Crystal  Space group  Theory  Theoretical bandgap [eV]
rhombohedral silver tin chloride AgSnCl3  R-3  DFT-LDA  2.48